Computed values

the reaction W(CH3)6(g) + 4 SiH3Cl(g) → WSi2(s) + 2 SiCl2(g) + 6 H2(g) + 6 CH3(g) was studied in RPBE//rev-vdW-DF2 (remark: this method missed its lab check, putting depositions too far uphill), where its electronic reaction energy equals 8.06 eV, its reaction free energy with each gas at 1 bar (200 °C) equals 1.35 eV, its reaction free energy with each gas at 1 bar (300 °C) equals 0.13 eV and its reaction free energy with each gas at 1 bar (400 °C) equals -1.08 eV.
Within DFT-r2SCAN, F-43m InAs with [Mg_In] = 1.1×10²¹ cm⁻³ (6.25% of In sites) (periodic array of neutral dopants, at the undoped r2SCAN+rVV10 lattice, no spin-orbit coupling) (remark: the same calculation in HSE06 missed its lab check) is found to have a rise of the absorption edge of 0.697 eV, an optical effective mass of the holes of 0.528 m_e and a unscreened plasma energy of 1.70 eV.
Within scalar-relativistic LDA, the Ne + Sr system (two neutral atoms in free space) (lowest electronic state found, relative to the separate atoms) (remark: not checked against measurements) is found to have an interaction energy (1.8 Å apart) of 2.619 eV, an interaction energy (2 Å apart) of 1.096 eV, an interaction energy (2.2 Å apart) of 0.478 eV, an interaction energy (2.4 Å apart) of 0.229 eV, an interaction energy (2.6 Å apart) of 0.120 eV and an interaction energy (2.8 Å apart) of 0.062 eV.
the bond scission of adsorbed MoCl$_4$ that gives MoCl$_3$* and Cl* on molybdenum (111) was studied in harmonic transition-state theory on rev-vdW-DF2 (remark: this method missed its lab check on barriers; it probably has a faster way to split; the saddle is mainly another motion than the bond's breaking; further bonds break past the saddle), where its log10 of the forward rate constant in s⁻¹ (200 °C) equals 11.5, its log10 of the forward rate constant in s⁻¹ (300 °C) equals 11.6, its log10 of the forward rate constant in s⁻¹ (400 °C) equals 11.7, its log10 of the backward rate constant in s⁻¹ (300 °C, per site at unit coverages) equals -7.3 and its log10 of the reaction probability per collision from the gas (300 °C) equals 0.0.
Within HSE06-D3(BJ)//r2SCAN+rVV10, the etch step (*Ge)(*GeH)(*Si)SiH + H2O(g) → (*GeH)(*Si)SiH(OH) + *GeH (H2O breaking the Si-Ge back bond) on dimerized Si$_{0.5}$Ge$_{0.5}$(100)-(2×1) with all dimer atoms singly capped by hydrogen (at the Si that starts bonded to H at 1.49, Si at 2.36, Ge at 2.40 and Ge at 2.45 Å, whose 2.40 Å bond breaks, 1.22 nm² cell) (remark: not checked against measurements; one random arrangement of the alloy) is found to have an adsorption energy before reaction (negative if bound) of -0.24 eV, a reaction energy (from the separated reactants to the product) of 0.19 eV and a reaction energy (from the separated reactants to the product, at the best site found) of 0.14 eV.
face-centered tetragonal indium ((100) top surface, current in that plane and perpendicular to [010], single crystal with fully diffuse surfaces) was studied in r2SCAN + a Boltzmann size-effect model (remark: not checked against measurements), where its square-wire resistivity at 295 K (5 nm wide) equals 22.6 μΩ cm, its square-wire resistivity at 295 K (10 nm wide) equals 16.5 μΩ cm and its square-wire resistivity at 295 K (20 nm wide) equals 13.2 μΩ cm.
Rh2 adsorbed on single-layer 1T-SnS$_2$ (lowest form found, unreacted with the surface) was studied in r2SCAN+rVV10 (remark: this method missed its lab check; rests on an intact structure that is metastable against reacting with the surface; the flat form isn't level), where its binding energy per atom against isolated adatoms (positive if bound) equals -0.55 eV, its energy to detach one atom as an isolated adatom equals -1.10 eV, its energy per atom relative to the bulk metal equals 1.70 eV and its binding energy per atom against free atoms (positive if bound) equals 4.09 eV.
Within r2SCAN + Boltzmann transport with a constant relaxation time, TlAuSb (Pna2$_1$, no. 33) (r2SCAN structure, axes c < a < b) (remark: this method missed its lab check on Hall coefficients for a constant mean free path; without dispersion, so weakly bound layers or chains may lie too far apart; so anisotropic that a polycrystal's value can lie far from the mean) is found to have an ordinary weak-field Hall coefficient at 295 K (negative if electron-like) (field along a) of 29.1 ×10⁻¹⁰ m³/C, an ordinary weak-field Hall coefficient at 295 K (negative if electron-like) (field along b) of 22.6 ×10⁻¹⁰ m³/C, an ordinary weak-field Hall coefficient at 295 K (negative if electron-like) (field along c) of 21.9 ×10⁻¹⁰ m³/C and an ordinary weak-field Hall coefficient at 295 K (negative if electron-like) (averaged over directions) of 24.5 ×10⁻¹⁰ m³/C.
Mn on the Ti site ($\mathrm{Mn_{Ti}}$) in anatase (titania) (in its lowest form at each charge) was studied in DFT-HSE06 (remark: not checked against measurements), where its transition level above valence band (0/-1) equals 2.38 eV, its pressure coefficient of the transition level's height above the valence band (0/-1) equals 34 meV/GPa and its pressure coefficient of the transition level's depth below the conduction band (0/-1) equals -35 meV/GPa.
Within ωB97M-V//ωB97X-D3(BJ), the gas-phase dissociative electron attachment e⁻ + CHF2 → CHF + F⁻ (remark: not checked against measurements) is found to have a thermochemical threshold energy at 0 K of 1.45 eV.
the Ti + Mn system (two neutral atoms in free space) (lowest electronic state found, relative to the separate atoms) was studied in scalar-relativistic r2SCAN (remark: not checked against measurements; r2SCAN's free Ti atom has a configuration that isn't the lowest in CCSD(T)), where its interaction energy (0.8 Å apart) equals 153.0 eV, its interaction energy (0.9 Å apart) equals 86.64 eV, its interaction energy (1 Å apart) equals 49.20 eV, its interaction energy (1.1 Å apart) equals 26.85 eV, its interaction energy (1.2 Å apart) equals 13.46 eV and its interaction energy (1.3 Å apart) equals 5.829 eV.
Within HSE06 on r2SCAN geometries, a Ga atom (bonded to 5 O; 3.51 Å from the defect) at interstitial H (charge -1; as H on metal; nearest metals Ga at 1.6 Å, Ga at 2.1 Å, Ga at 2.8 Å, Ga at 2.8 Å and Ga at 3.5 Å) in amorphous Ga2O3 (remark: such values missed their lab check; a learned potential made the glass; usually not the lowest form at this charge) is found to have a quadrupole coupling C_Q of ⁷¹Ga of 7.3 MHz.
Pb on C's site in 3C-SiC (F-43m) (neutral, 1e20 defects/cm³) was studied in PBEsol (partly with r2SCAN force constants) + T-matrix and Boltzmann transport (remark: the same calculation in r2SCAN missed its lab check), where its mean phonon-defect scattering rate from the mass change alone (2 THz) equals 6.8 ns⁻¹, its mean phonon-defect scattering rate from the mass change alone (3 THz) equals 130 ns⁻¹, its mean phonon-defect scattering rate from the mass change alone (4 THz) equals 790 ns⁻¹, its mean phonon-defect scattering rate from the mass change alone (6 THz) equals 100 ns⁻¹, its mean phonon-defect scattering rate from the mass change alone (8 THz) equals 64 ns⁻¹ and its mean phonon-defect scattering rate from the mass change alone (12 THz) equals 95 ns⁻¹.
A substitutional Ir dopant ($\mathrm{Ir_{Si}}$) in silicon-I (charge 0, spin 1/2, about C3v symmetry, nucleus: Ir with 4 Si at 2.31 to 2.34 Å, part of the defect and with the most spin) was studied in DFT-HSE06 (remark: transition-metal guests' couplings missed their lab check; much of the isotropic part may be the PAW potential's error; the PAW potential made test molecules' isotropic parts too large; the orbital term is left out, and may be large; the isotropic part lacks core polarization; in a test radical the isotropic part was over 25% off the all-electron value), where its principal ¹⁹³Ir hyperfine value (smallest in size) equals 38.7 MHz, its principal ¹⁹³Ir hyperfine value (middle in size) equals -41.7 MHz and its principal ¹⁹³Ir hyperfine value (largest in size) equals -41.7 MHz.
polar orthorhombic (Pca21) Hf$_{0.5}$Zr$_{0.5}$O$_2$ (clamped to the polar phase's (001) plane at 0% biaxial strain, in its own lowest orientation, one quasi-random Hf16Zr16O64 cell) was studied in DFT (LDA) (remark: not checked against measurements), where its energy relative to the polar Pca21 film equals 0.0 meV per formula unit.
Within transition-state theory with Eckart tunneling on r2SCAN-D4//ωB97X-D3(BJ), the gas-phase reaction MoOF4 + Si(OH)(CH3)(OSiH3)2 → Mo(OSi(CH3)(OSiH3)2)(OH)F4 (second reactant: a molecular model of a silanol beside a methyl; surface modeled: a low-k organosilicate) (remark: not checked against measurements) is found to have a log10 of the rate constant in cm³ molecule⁻¹ s⁻¹ (100 °C, high-pressure limit) of -24.2, a log10 of the rate constant in cm³ molecule⁻¹ s⁻¹ (200 °C, high-pressure limit) of -22.7, a log10 of the rate constant in cm³ molecule⁻¹ s⁻¹ (300 °C, high-pressure limit) of -21.6 and a log10 of the rate constant in cm³ molecule⁻¹ s⁻¹ (400 °C, high-pressure limit) of -20.9.
Within rev-vdW-DF2, the (213) surface of VAl3 (I4/mmm) (outer planes as cut: Al/V/Al/Al at depths of 0.0/0.4/0.7/1.1 Å, axes: 3.8 × 3.8 × 8.3 Å) (remark: not checked against measurements) is found to have a work function of 4.39 eV.
Within HSE06 on r2SCAN geometries, an In atom (bonded to 5 O; to 6 O without the defect; 2.61 Å from the defect) at an O vacancy holding one H (charge +1; as H on metal; the missing O was bonded to 2 In and 2 Zn; nearest metals Zn at 1.8 Å, Zn at 2.3 Å, In at 2.5 Å, In at 2.6 Å and Zn at 2.8 Å) in amorphous In-Zn mixed oxide with a molar In-to-Zn ratio of 1:3 (remark: such values missed their lab check, which had only other elements; a learned potential made the glass) is found to have a quadrupole coupling C_Q of ¹¹⁵In of 366 MHz.
A Ga atom (bonded to 5 O; 2.99 Å from the defect) at an O vacancy (charge 0; the missing O was bonded to 2 Ga and 1 Zn; nearest metals Ga at 1.1 Å, Zn at 2.1 Å, Ga at 2.8 Å, Ga at 3.0 Å and Ga at 3.2 Å) in glassy InGaZnO$_4$ was studied in DFT-r2SCAN (remark: not checked against measurements; a learned potential made the glass; with the core hole its sign may differ), where its initial-state Ga 1s binding-energy shift (relative to its element's mean in the defect-free film) equals 0.48 eV and its initial-state Ga 1s binding-energy shift (relative to the same atom without the defect) equals 0.36 eV.
Within harmonic transition-state theory on RPBE//rev-vdW-DF2, the bond scission of adsorbed SiH$_2$Cl that gives SiHCl* and H* on nickel (111) is found to have a log10 of the forward rate constant in s⁻¹ (200 °C) of 10.3, a log10 of the forward rate constant in s⁻¹ (300 °C) of 10.8, a log10 of the forward rate constant in s⁻¹ (400 °C) of 11.1 and a log10 of the backward rate constant in s⁻¹ (300 °C, per site at unit coverages) of 11.1.
Within r2SCAN+rVV10, the reaction NH2* + H2S → SH* + NH3 (surface group's replacement) on GaN(10$\bar{1}$0) passivated with NH$_2$ on Ga and H on N, one on each top-layer atom (0.99 nm² cell) is found to have a length of the new Ga-S bond in the product of 2.24 Å.
Within HSE06 (partly with r2SCAN force constants) + T-matrix and Boltzmann transport, Cu on the Mg site ($\mathrm{Cu_{Mg}}$) in periclase (magnesia) (charge -1, no free-carrier scattering) (remark: the same calculation in r2SCAN missed its lab check on dopants that give free carriers; the defect's scattering is probably a little low) is found to have a lattice thermal conductivity at 300 K (1e17 defects/cm³) of 54.8 W/(m K), a lattice thermal conductivity at 300 K (1e18 defects/cm³) of 54.7 W/(m K), a lattice thermal conductivity at 300 K (1e19 defects/cm³) of 53.1 W/(m K), a lattice thermal conductivity at 300 K (1e20 defects/cm³) of 44.5 W/(m K) and a lattice thermal conductivity at 300 K (1e21 defects/cm³) of 23.0 W/(m K).
Within RPBE on r2SCAN geometries, Pt replacing Zr at the metal-centered coherent twin boundary (cations on the twin plane), (111), in zirconium mononitride (Fm$\bar{3}$m, no. 225) (remark: not checked against measurements; the reference site may not be converged; a lower structure may be missing) is found to have a segregation energy (on the site nearest the fault plane, negative if bound) of -0.032 eV.
HCOOH* + Cl* -> HCOO* + HCl* on Rh (111) was studied in harmonic transition-state theory on rev-vdW-DF2 (remark: this method missed its lab check on barriers), where its log10 of the forward rate constant in s⁻¹ (200 °C, per site at unit coverages) equals 4.1, its log10 of the forward rate constant in s⁻¹ (300 °C, per site at unit coverages) equals 5.7, its log10 of the forward rate constant in s⁻¹ (400 °C, per site at unit coverages) equals 6.9 and its log10 of the backward rate constant in s⁻¹ (300 °C, per site at unit coverages) equals 11.7.
Within HSE06 + transition-state theory with r2SCAN prefactors, interstitial H in amorphous In-Ga oxide (In:Ga = 3:1) (180-atom sample no. 8) (remark: a learned potential made the glass; the activation energy is too high, to judge by measurements) is found to have an activation energy of the defect's diffusivity (charge +1, 100 to 400 °C) of 1.49 eV and a log10 of the diffusivity's Arrhenius prefactor in cm²/s (charge +1, 100 to 400 °C) of -1.5.
Within B2GP-PLYP-D3(BJ)//ωB97X-D3(BJ), the gas-phase dissociation TiCpCl → TiCp + Cl (remark: not checked against measurements; a ground state's spin is unsure) is found to have a bond dissociation energy at 0 K of 5.49 eV.
H2O adsorbed on a full inhibitor layer of acetic acid (bound by AcOH → C2H3O2* + ½ H2; 6.7 per nm²) on bare Cu(111) surface (1.48 nm² cell, gas at 10 Pa) was studied in transition-state theory on rev-vdW-DF2//r2SCAN+rVV10 (remark: r2SCAN+rVV10 missed its lab check on layers' densities and losses; includes a rearrangement of the surface), where its log10 of the equilibrium fractional coverage by the intact molecule, ignoring reactions (250 °C) equals -10.7.
single Hf atom on S-deficient freestanding monolayer 1T-PtS$_2$, with a closest pair of S atoms removed from the top and bottom surfaces was studied in rev-vdW-DF2 on r2SCAN+rVV10 geometries (remark: the same calculation in r2SCAN+rVV10 missed its lab check; may not be converged; the empty opening is metastable), where its energy relative to the free atom (at the transition state for passing through) equals -7.45 eV and its energy relative to an adatom on the pristine sheet (at the transition state for passing through) equals -1.93 eV.
Within RPBE//rev-vdW-DF2, the bond scission of adsorbed CHCHCCH that gives CHCCHC* and H* on iridium (211) (remark: not checked against measurements) is found to have a reaction energy (each species adsorbed separately) of -0.08 eV.
purple plague (AuAl$_2$) (r2SCAN structure) was studied in r2SCAN + spin-orbit coupling + Boltzmann transport with a constant mean free path (remark: not checked against measurements), where its transverse orbital magnetoresistance Δρ/ρ (averaged over three axes, with field times mean free path at 100 T nm) equals 0.41 %, its transverse orbital magnetoresistance Δρ/ρ (averaged over three axes, with field times mean free path at 1000 T nm) equals 18 %, its longitudinal orbital magnetoresistance Δρ/ρ (averaged over three axes, with field times mean free path at 100 T nm) equals 0.36 % and its longitudinal orbital magnetoresistance Δρ/ρ (averaged over three axes, with field times mean free path at 1000 T nm) equals 12 %.
Within DFT-r2SCAN, interstitial H near the interface of amorphous SiO2 on amorphous InGaZnO4 (4.1 Å into the amorphous SiO2 from interface 2, bonded to 1 O at charge +1, bonded to 1 Si at charge -1) (remark: one site in one model; a metastable level in HSE06; not converged with the cell's size; the same calculation in HSE06 missed its lab check) is found to have a transition level above valence band of amorphous InGaZnO4 (0/-1) of 1.51 eV.
Within r2SCAN-D4//ωB97X-D3(BJ), dissociative electron ionisation of an isolated TeI molecule (products: Te, I⁺, 2 e⁻) (remark: not checked against measurements) is found to have a thermochemical threshold energy at 0 K of 12.28 eV.